DFT results

monoclinic Ge$_{3}$PbSi$_{3}$Sn [Pm] | r²SCAN | highest zone-centre vibration of the computed cell 365.4 cm⁻¹ | energy of mixing from Sn2Ge3Si3 and Pb2Ge3Si3 in the Amm2 structure 2.135 meV/atom
monoclinic GeRb$_{2}$SeTe [P2$_{1}$/m] | GGA-PBEsol (remark: doubtful) | static dielectric constant 11.5
trigonal AsIn$_{3}$N$_{2}$ [P3m1] | r²SCAN | computed band gap 0.00 eV
Mg2Be3S4Se [Imm2] | MS1 | electron effective mass 0.44 electron masses
rhombohedral MgZn [R$\bar{3}$m] | vdW-DF-cx | density of states within about 0.2 eV of the Fermi level 0.422 states/eV per atom
orthorhombic Al$_{3}$C$_{2}$GaO$_{2}$ [Fmm2], -1.6% uniaxial strain along [010] | r²SCAN | static dielectric constant 11.7
rhombohedral F$_{2}$FrK [R$\bar{3}$m] | PET-MAD-S 1.6 (machine-learned potential) | elastic constant C44 12.22 GPa | Poisson's ratio (Hill average) 0.327 | longitudinal speed of sound in a polycrystal 2.865 km/s | transverse speed of sound in a polycrystal 1.454 km/s | elastic Debye temperature 167.0 K
orthorhombic BaF$_{2}$ | LDA | lowest optical phonon at the zone centre (negative if imaginary) 45.82 cm⁻¹
orthorhombic AsAuKNa [Ama2] | GGA-PBEsol (remark: without LO-TO splitting) | highest zone-center phonon 223 cm⁻¹
ZnInGaTeS3 [P1] | MACE-MPA-0 (machine-learned potential) | transverse speed of sound in a polycrystal 2.211 km/s | elastic Debye temperature 247.3 K
tetragonal As$_{2}$CsMg$_{2}$Na [P4mm] | PET-OMat-S (machine-learned potential) | volume 29.8 Å³ per atom
Mg2Co3In [Cmmm] | optB88-vdW | magnetic moment 0.00 μB per atom
B1 OZn, +0.75% biaxial strain in the (110) plane | GGA-PBEsol | energy relative to the unstrained cell 0.627 meV/atom | mean in-plane stress, positive in tension 2.201 GPa
orthorhombic CaPdPtSc$_{2}$ [Cmcm] | PET-MAD-S 1.6 (machine-learned potential) | formation energy -0.86 eV per atom
Zn2CdAl3Bi3Te3 [Cm] | HSE | formation energy -0.31 eV per atom
fcc Ag, +3% biaxial strain in the (111) plane | r²SCAN | resistivity times mean free path, ρλ (in the basal plane) 8.877 10⁻¹⁶ Ω m² | resistivity times mean free path, ρλ (along c) 8.428 10⁻¹⁶ Ω m² | mean in-plane stress, positive in tension 4.134 GPa
rhombohedral Cd$_{3}$Se$_{7}$Zn$_{4}$ [R3m], -1% biaxial strain in the (0001) plane | HSE | strain normal to the (0001) plane 0.696 %
orthorhombic BeHgMgTe$_{3}$ [Imm2] | GGA-PBEsol | transverse speed of sound in a polycrystal 1.694 km/s | elastic Debye temperature 183.0 K
trigonal AsClSe [P3m1], at 2 GPa | rVV10 | volume 23.4 Å³ per atom
RaSr2Se3 [P-3m1] | HSE | lattice constant a 4.559 Å | lattice constant c 11.22 Å | density 5.248 g/cm³ | mean distance to the nearest neighbour 3.200 Å | mean distance from Sr to its 6 nearest neighbours 3.171 Å
hexagonal CuPtTi [P6$_{3}$/mmc] | r²SCAN | density of states within about 0.2 eV of the Fermi level 0.714 states/eV per atom | Drude plasma energy (mean over directions) 5.052 eV | Drude plasma energy (in the basal plane) 4.151 eV | Drude plasma energy (along c) 6.489 eV | resistivity times mean free path, ρλ (mean over directions) 9.589 10⁻¹⁶ Ω m² | resistivity times mean free path, ρλ (in the basal plane) 13.17 10⁻¹⁶ Ω m²
rhombohedral BaS$_{3}$Sn [R$\bar{3}$c] | MACE-MPA-0 (machine-learned potential) | formation energy -1.00 eV per atom
monoclinic AsHgI$_{3}$Zn$_{2}$ [Pm] | HSE | lowest optical phonon at the zone centre (negative if imaginary) 24.22 cm⁻¹
tetragonal AsB$_{3}$N$_{2}$ [I$\bar{4}$m2] | HSE12s | computed band gap 1.67 eV
monoclinic AlF$_{4}$In [C2/c] | HSE03+SOC (remark: doubtful) | hole mass (harmonic mean over directions) 1.176 m_e
hexagonal FLaTe [P6$_{3}$/mmc] | GGA-PBEsol | lowest optical phonon at the zone centre (negative if imaginary) 76.72 cm⁻¹
orthorhombic AgK$_{3}$O$_{2}$Rb$_{2}$Te [Pmm2] | SevenNet-0 (machine-learned potential) | formation energy -1.03 eV per atom
cubic MoPtZr$_{2}$ [Fm$\bar{3}$m] | HSE | computed band gap 0.00 eV
tetragonal FeMn$_{3}$Ni$_{2}$ [P4/mmm] | HSE (remark: doubtful: it relaxed to a cell whose proportions differ from the given one's by over 8%) | volume 13.5 Å³ per atom
monoclinic BeSeTe$_{3}$Zn$_{3}$ [Cm] | GGA-PBEsol (remark: without LO-TO splitting) | highest zone-center phonon 444 cm⁻¹
rhombohedral BiCa$_{2}$O$_{6}$Sb [R$\bar{3}$], on the lattice of Ba2BiSbO6 | r²SCAN | computed band gap 2.65 eV
ordered Zn₀.₅Hg₀.₅S₀.₂₅Se₀.₂₅Te₀.₅ [Cmm2] | GGA-PBEsol | formation energy -0.33 eV per atom